Calculated properties

CrRh5Pd2 (space group No. 139) by r²SCAN -> Pd NQCC (absolute value) 20.6 MHz, highest-frequency Pd NQR line 6.18 MHz
Sc2TiNiIr2Al3 (space group No. 38) by r²SCAN -> Ti NQCC (absolute value) 22.6 MHz, highest-frequency Ti NQR line 4.80 MHz, V_zz(Ni) 4.14 ×10²¹ V/m², (V_xx − V_yy)/V_zz at the Ni site 0.13, Ni NQCC (absolute value) 16.2 MHz, highest-frequency Ni NQR line 8.14 MHz
In2Ga8Al (space group No. 123) by r²SCAN -> Al NQCC (absolute value) 1.94 MHz, highest-frequency Al NQR line 0.581 MHz
VSI (space group No. 11) by r2SCAN+rVV10 -> S NQCC (absolute value) 4.47 MHz, highest-frequency S NQR line 2.24 MHz, V_zz(I) -26.3 ×10²¹ V/m², (V_xx − V_yy)/V_zz at the I site 0.49, I NQCC (absolute value) 437 MHz, highest-frequency I NQR line 126 MHz
VW3Cr2B4 (space group No. 38) by r²SCAN -> Cr NQCC (absolute value) 2.02 MHz, highest-frequency Cr NQR line 1.06 MHz
Na3HfV2S6 (space group No. 12) by r²SCAN -> V NQCC (absolute value) 5.89 MHz, highest-frequency V NQR line 1.22 MHz
HfNiIrPt (space group Pmmm) by r²SCAN -> Ni NQCC (absolute value) 8.36 MHz, highest-frequency Ni NQR line 4.22 MHz
Ca6ON2F3 (space group No. 12) by r²SCAN -> N NQCC (absolute value) 0.360 MHz, highest-frequency N NQR line 0.346 MHz
C5H5AlBr3N (space group No. 14) by r2SCAN+rVV10 -> Al NQCC (absolute value) 1.27 MHz, highest-frequency Al NQR line 0.349 MHz
Sr2CaAu4Zn3 (space group No. 115) by r²SCAN -> Ca NQCC (absolute value) 1.42 MHz, highest-frequency Ca NQR line 0.305 MHz
Hf2MnCo2 (space group No. 71) by r²SCAN -> Mn NQCC (absolute value) 68.1 MHz, highest-frequency Mn NQR line 20.0 MHz, V_zz(Co) 3.29 ×10²¹ V/m², (V_xx − V_yy)/V_zz at the Co site 0.20, Co NQCC (absolute value) 33.4 MHz, highest-frequency Co NQR line 7.13 MHz
Cs2K2IrO6 (space group No. 12) by r²SCAN -> K NQCC (absolute value) 4.15 MHz, highest-frequency K NQR line 2.09 MHz
BaTiF6 (space group No. 166) by r²SCAN -> Ti NQCC (absolute value) 8.93 MHz, highest-frequency Ti NQR line 1.91 MHz, V_zz(F) 4.64 ×10²¹ V/m², (V_xx − V_yy)/V_zz at the F site 0.67
C8H12BrN3O3S (space group P21) by r2SCAN+rVV10 -> Br NQCC (absolute value) 28.9 MHz, highest-frequency Br NQR line 15.4 MHz
Na2Pb3ZrTe6 (space group No. 12) by r2SCAN+rVV10 -> Zr NQCC (absolute value) 13.6 MHz, highest-frequency Zr NQR line 4.06 MHz
CsKCeS3 (space group C2/c) by r2SCAN+rVV10 -> K NQCC (absolute value) 2.15 MHz, highest-frequency K NQR line 1.10 MHz, V_zz(Ce) 14.7 ×10²¹ V/m², (V_xx − V_yy)/V_zz at the Ce site 0.04
Ba2MgRe2N6 (space group No. 166) by r²SCAN -> Mg NQCC (absolute value) 1.36 MHz, highest-frequency Mg NQR line 0.407 MHz, V_zz(Re) 38.5 ×10²¹ V/m², (V_xx − V_yy)/V_zz at the Re site 0.00, Re NQCC (absolute value) 1806 MHz, highest-frequency Re NQR line 542 MHz
TiCuGa2 (space group No. 123) by r²SCAN -> Cu NQCC (absolute value) 14.8 MHz, highest-frequency Cu NQR line 7.38 MHz, V_zz(Ga) 7.69 ×10²¹ V/m², (V_xx − V_yy)/V_zz at the Ga site 0.46, Ga NQCC (absolute value) 31.8 MHz, highest-frequency Ga NQR line 16.4 MHz
CaLaPd (space group No. 14) by r²SCAN -> La NQCC (absolute value) 34.5 MHz, highest-frequency La NQR line 7.15 MHz, V_zz(Pd) -8.81 ×10²¹ V/m², (V_xx − V_yy)/V_zz at the Pd site 0.97, Pd NQCC (absolute value) 141 MHz, highest-frequency Pd NQR line 37.4 MHz
double perovskite Sr2CoUO6 by r2SCAN+U -> Co NQCC (absolute value) 96.7 MHz, highest-frequency Co NQR line 20.7 MHz
Y3Ni2Zn (space group P4/mmm) by r²SCAN -> Zn NQCC (absolute value) 2.21 MHz, highest-frequency Zn NQR line 0.664 MHz
CaLaMg2Ag4 (space group R-3m) by r²SCAN -> La NQCC (absolute value) 17.9 MHz, highest-frequency La NQR line 3.84 MHz, V_zz(Mg) -0.06 ×10²¹ V/m², (V_xx − V_yy)/V_zz at the Mg site 0.00, Mg NQCC (absolute value) 0.303 MHz, highest-frequency Mg NQR line 0.091 MHz
Ni3ZnB (space group No. 51) by r²SCAN -> B NQCC (absolute value) 0.523 MHz, highest-frequency B NQR line 0.293 MHz
NbRuRhGa (space group No. 119) by r²SCAN -> Ga NQCC (absolute value) 4.54 MHz, highest-frequency Ga NQR line 2.27 MHz
RbTh2Se6 (space group No. 71) by r2SCAN+rVV10 -> Th NQCC (absolute value) 915 MHz, highest-frequency Th NQR line 273 MHz
TiMoGa (space group No. 139) by r²SCAN -> Mo NQCC (absolute value) 2.25 MHz, highest-frequency Mo NQR line 0.669 MHz, V_zz(Ga) -3.68 ×10²¹ V/m², (V_xx − V_yy)/V_zz at the Ga site 0.00, Ga NQCC (absolute value) 15.2 MHz, highest-frequency Ga NQR line 7.60 MHz
KBaMnCl5 (space group No. 15) by r2SCAN+U+rVV10 -> Ba NQCC (absolute value) 55.8 MHz, highest-frequency Ba NQR line 29.9 MHz, V_zz(Mn) 1.25 ×10²¹ V/m², (V_xx − V_yy)/V_zz at the Mn site 0.64, Mn NQCC (absolute value) 10.0 MHz, highest-frequency Mn NQR line 2.81 MHz
Th(HPO3)2 (space group P-3m1) by r2SCAN+rVV10 -> H NQCC (absolute value) 0.119 MHz, highest-frequency H NQR line 0.089 MHz, V_zz(P) -2.41 ×10²¹ V/m², (V_xx − V_yy)/V_zz at the P site 0.00, V_zz(O) 8.22 ×10²¹ V/m², (V_xx − V_yy)/V_zz at the O site 0.09
Nb2RuB2 (space group No. 71) by r²SCAN -> Ru NQCC (absolute value) 123 MHz, highest-frequency Ru NQR line 37.0 MHz, V_zz(B) -0.22 ×10²¹ V/m², (V_xx − V_yy)/V_zz at the B site 0.29, B NQCC (absolute value) 0.212 MHz, highest-frequency B NQR line 0.108 MHz
CrBr2F2 (space group Cmmm) by r2SCAN+U+rVV10 -> Br NQCC (absolute value) 339 MHz, highest-frequency Br NQR line 190 MHz, V_zz(F) -9.11 ×10²¹ V/m², (V_xx − V_yy)/V_zz at the F site 0.64
PdGaSn3 (space group No. 12) by r²SCAN -> Ga NQCC (absolute value) 41.9 MHz, highest-frequency Ga NQR line 21.6 MHz
ZrGaAl (space group No. 187) by r²SCAN -> Ga NQCC (absolute value) 8.67 MHz, highest-frequency Ga NQR line 4.34 MHz, V_zz(Al) 0.60 ×10²¹ V/m², (V_xx − V_yy)/V_zz at the Al site 0.00, Al NQCC (absolute value) 2.12 MHz, highest-frequency Al NQR line 0.636 MHz